crystal & symmetry & system & functional & remark & result \\
\hline
amorphous InGaZnO₄ with a surface OH density of 6.9 nm⁻² & - & band of the O-H stretch of OH bonded to two Zn (the higher in wavenumber of 2 such; one mode per cell), in-plane cell area of 1.2 nm² & PBEsol & not checked against measurements; one small patch, and a learned potential made the glass & surface-normal component of the infrared intensity per cell 14 km/mol \\
SiO₂ & P3₁21, #152 & low-quartz structure, uniaxial strain ⊥ (101̄0), laterally clamped & r2SCAN & past the peak, where the crystal may have given way & tensile Cauchy stress σ at a strain of 37.5% 51.7 GPa \\